Computed values

* amorphous In-Ga mixed oxide with a molar In-to-Ga ratio of 1:2, O atom (bonded to 1 In and 2 Ga; 3.02 Å from the defect) at an O vacancy holding one H (charge -1; as H on metal; the missing O was bonded to 3 Ga; nearest metals Ga at 2.0 Å, Ga at 2.0 Å, Ga at 2.6 Å, In at 3.2 Å and Ga at 3.3 Å): DFT-r2SCAN (remark: not checked against measurements; a learned potential made the glass; metals trap two of the electrons, and in HSE06 such forms are almost never as stable as charge +1; without the cell's charged background, about 0.2 eV higher per unit of positive charge; with the core hole its sign may differ) initial-state contribution to the O 1s binding energy shift from the average over O atoms in the defect-free film 0.23 eV, initial-state O 1s core-level binding energy shift relative to the same atom in the defect-free structure -0.19 eV
* Ni(CH3N(CH3)CH2CHN(CH3)CH3)Cl2* → NiCl2* + CH3N(CH3)CH2CHN(CH3)CH3* on Ni(111): r2SCAN+rVV10//rev-vdW-DF2 (remark: the same calculation in rev-vdW-DF2 missed its lab check; the barrier may be far too high, as the path may not begin at the reactant's lowest pose) intrinsic activation energy of the surface step, from the adsorbed reactant 1.04 eV
* bare CoSi2(111), ending in a Si-Co-Si trilayer, ordered monolayer of the thiol C8H18S (R-SH → RS* + ½ H2, R = octyl), 4.1 molecules per nm², 2 per cell: r2SCAN+rVV10 on rev-vdW-DF2 geometries (remark: this kind of calculation missed its lab check; such changes were mostly too negative) work function change upon coating -1.92 eV
* 4H-SiC (space group P63mc), nearest-neighbor C_i–Cl_C pair, on the hexagonal site of C, net spin 0 μB at charge +1 and 1 μB at charge 0, in a metastable form at charge +1: DD-r2SCAN (remark: it has rearranged away from the named sites; such barriers missed their lab check, and real ones can be far lower) ΔEb for e⁻ capture (Marcus), initial charge state +1 0.16 eV, nonradiative hole capture barrier in the Marcus approximation, charge state 0 before capture 1.64 eV
* Si0.5Ge0.5(100) with OH and H coadsorbed at the Si and Ge sites, respectively, of every dimer, on alternate sides of the row, N atom (in C8H26N4Sn; bonded to H, 2 C and Sn; donating an H bond to O; N-C 1.47 Å, N-Sn 2.44 Å) of reacted Sn(NMe2)4 (turned into C8H26N4Sn (with H2 from the slab, on Ge)), coverage 0.82 per nm²: PBEsol ΔSCF on r2SCAN+rVV10 geometries (remark: its lab check passed, but had no case like this; one random arrangement of the alloy; other products may be lower) N 1s binding energy (referenced to the vacuum level of the adsorbate-free surface, calibrated to one measured line) 404.32 eV
* monoclinic HfO2, Pd_Hf defect, charge +1, spin 1/2, about C1 symmetry, nucleus: O with 3 Hf at 2.03 to 2.16 Å, 2.94 Å from the atom with the most spin: r2SCAN on HSE06 geometries ¹⁷O CQ -1.20 MHz, Voronoi atomic spin population ρ 0.041 electrons
* α-Al2O3 (space group R-3c), Cl on O's site next to Mg on Al's site, charge +1, spin 1/2, about C1 symmetry, nucleus: O with 3 Al at 1.85 to 1.96 Å and 1 Mg at 2.22 Å, 2.65 Å from the atom with the most spin: DD-PBE0 on HSE06 geometries (remark: this charge is never the stable one) isotropic ¹⁷O hyperfine constant A_iso -4.86 MHz, anisotropic ¹⁷O hyperfine coupling constant b (A∥ = a + 2b) -4.78 MHz, ¹⁷O CQ 2.94 MHz, Voronoi atomic spin population ρ 0.025 electrons
* gaseous IrOCl, name: chlorooxoiridium: binary-encounter-Bethe (BEB) theory on G0W0 levels//ωB97X-D3(BJ) (remark: not checked against measurements) k_ion (Maxwellian electrons, kBT = 2 eV) 2.6e-16 m³/s, k_ion (Maxwellian electrons, kBT = 3 eV) 2.1e-15 m³/s, k_ion (Maxwellian electrons, kBT = 5 eV) 1.4e-14 m³/s, k_ion (Maxwellian electrons, kBT = 10 eV) 7.3e-14 m³/s
* GaN, nearest-neighbor S_N–Mn_Ga pair, charge 0, spin 5/2, about Cs symmetry, nucleus: S with 3 Ga at 2.23 to 2.25 Å and 1 Mn at 2.33 Å, part of the defect, 2.33 Å from the atom with the most spin: DFT-HSE06 (remark: the isotropic part lacks core polarization) A_iso(³³S) 5.98 MHz, b(³³S) [A∥ = a + 2b] 0.69 MHz
* AlP (space group F-43m) doped with 3.8×10²⁰ cm⁻³ O occupying 1.56% of the P sublattice, periodic array of neutral dopants, at the undoped r2SCAN lattice, site symmetry 3m, no spin-orbit coupling: TASK on r2SCAN geometries (remark: not checked against measurements; one dopant per cell can't show mixed charge states) number of delocalized host-band carriers per dopant atom 0.00
* CH3CH(CH2)CH3 adsorbed on Al-terminated Ni2Al3(10-11): rev-vdW-DF2 (remark: this method missed its lab check) energy of formation from CH4(g) and H2(g) 1.55 eV
* interstitial O near the interface of amorphous HfO2 on amorphous InGaZn4O7, 1.6 Å into the amorphous HfO2 from interface 2, bonded to 1 O at charge +2, bonded to 1 Hf + 1 In + 2 Zn at charge -2: DFT-HSE06 (remark: one site in one model; the defect moves or rebonds away from this site; its depth differs with its charge; this method missed its lab check) 17O isotropic hyperfine interaction at the main spin-bearing atom, charge state -1 -86.6 MHz
* a-HfO2 on a-SiO2, Si atom (bonded to 4 O at 1.61 to 1.66 Å; bonded to the added O; 0.9 Å into the amorphous SiO2 from the interface) at interstitial O (charge -2; 0.3 Å into the amorphous SiO2 from the interface) in a stack: PBEsol ΔSCF on HSE06 geometries (remark: atoms' shifts narrowly missed their lab check; one small model of the interface; includes a wider rearrangement of the stack; atoms move off their sites; the frozen core made Si's shifts 12% too large in test molecules) Si 2p CLS vs. the same atom with the defect absent -0.41 eV, Si 2p initial-state shift referenced to the same atom without the defect -0.45 eV, Si 2p ΔBE, final-state part (with defect minus without, same atom) 0.04 eV
* WC-type TaN, nearest-neighbor V_Ta–Co_Ta pair, in the lowest form on its migration path: RPBE (remark: a rival form or path lies close; not checked against measurements) lowest eigenvalue of the elastic dipole tensor (positive for lattice expansion) -30.0 eV, second-largest principal component of the elastic dipole tensor (positive if the defect expands the lattice) -6.6 eV, highest principal component of the elastic dipole tensor, P_max (positive for expansion of the host) -4.1 eV
* elementary step NH3* + Br* → NH2* + HBr* on W(110): RPBE//rev-vdW-DF2 (remark: a lower path, on which other bonds change too, may exist) reaction barrier referenced to the separately adsorbed reactants 1.99 eV
* reaction Ti(CH3)Cl2* → TiCl2* + CH3* on Si/Ti-terminated C54-TiSi2(131) (axes a < b < c): optB88-vdW//rev-vdW-DF2 (remark: this method puts whole depositions too far uphill) ΔrE for separately adsorbed species -0.13 eV
* melt-quenched amorphous InGaZnO4 (quench rate 3 K/ps), O atom (bonded to 3 In and 1 Ga; 2.59 Å from the defect) at an O vacancy with one H 3.6 Å away (charge -1; as H on metal; the missing O was bonded to 2 In and 1 Zn; the metals nearest to the vacant site are Zn at 1.4 Å, Ga at 1.5 Å, In at 2.4 Å, Zn at 2.9 Å and Zn at 3.5 Å): HSE06 on r2SCAN geometries (remark: such values missed their lab check; a learned potential made the glass; metals trap two of the electrons, and in HSE06 such forms are almost never as stable as charge +1) ¹⁷O quadrupolar coupling constant C_Q -2.26 MHz
* bixbyite In2O3, nearest-neighbor O_i–Ti_In pair, charge -1, C1 symmetry, local vibrational mode: the highest of 4: DFT-r2SCAN displacement angle θ relative to ⟨110⟩ (defect O) 15 °
* bare Al(111) surface, ordered monolayer of the carboxylic acid C13H23F3O2 (R-COOH → RCOO* + ½ H2, R = 12,12,12-trifluorododecyl), 4.15 molecules per nm², 2 per cell: optB88-vdW on rev-vdW-DF2 geometries (remark: not checked against measurements; noisy by about 0.05 eV) work function of the unfunctionalized surface 4.21 eV
* non-crystalline In–Ga–Zn oxide with [In]:[Ga]:[Zn] = 1:1:4, H atom (of a hydroxyl; nearest O at 0.986 and 1.82 Å; its O has Ga at 1.87 Å (which has 4 O), Zn at 2.10 Å (4 O), Zn at 2.25 Å (4 O)) at interstitial H (charge -1; as a hydroxyl; nearest metals Ga at 2.4 Å, Ga at 2.6 Å, Ga at 2.6 Å, Zn at 2.7 Å and Zn at 2.8 Å): HSE06 on r2SCAN geometries (remark: such values missed their lab check, which had only other elements; a learned potential made the glass; it may ionize in a larger cell; metals trap two of the electrons, and in HSE06 such forms are almost never as stable as charge +1; includes a lasting rearrangement of the glass) nuclear quadrupole coupling constant C_Q of ²H 0.227 MHz, quadrupole asymmetry parameter η 0.08
* t-ZrO2 (101) slab in vacuum (P42/nmc, 6 cation layers), indexed on a 3.6 × 3.6 × 5.2 Å cell, bare, doped with 2 Lu for Zr and 1 O vacancy per 45 Å² cell, dopants in the middle layers: r2SCAN+rVV10 (remark: not checked against measurements; the doped film is only metastable) E_sol, Lu from bixbyite Lu2O3, monoclinic ZrO2 given off 0.035 eV per Lu, abs. change in face-to-face E_vac offset (doped vs. undoped) 0.00 eV
* the aqueous cleavage of the Ge-Si bond of Ge(SiH3)(OH)F-SiH3 (a cluster model of SiGe) by HF2⁻, 3 further explicit waters, etchant at 1 mol/L, associative path: r2SCAN-D4/SMD//B3LYP-D4 (remark: this method missed its lab check; the change with temperature is unreliable; ωB97M-V's barriers for Ge and SiGe are far above those from measured etch rates) log10 of the per-bond transition state theory rate in s⁻¹ at 80 °C in 1 M etchant -7.8
* Al vacancy near the SiO2/polar-Al0.25Ga0.75N interfaces, 3.1 Å into the Al0.25Ga0.75N from interface 1, the metal face, (0001), of Al0.25Ga0.75N against SiO2, at a site bonded to 4 N: DFT-r2SCAN (remark: one site in one model; not converged with the cell's size; the same calculation in HSE06 missed its lab check) spacing of the (q/q−1) and (q+1/q) charge transition levels, U_eff = ε(q/q−1) − ε(q+1/q), at q = -1 0.56 eV
* ZnTe, Sb_Zn defect, net spin 1 μB at charge +2 and 0 μB at charge +1: HISS (remark: such barriers missed their lab check, and real ones can be far lower) classical barrier to hole trapping by the defect in charge state +1, from configuration-coordinate curves 0.01 eV, nonradiative hole capture barrier in the Marcus approximation, charge state +1 before capture 0.01 eV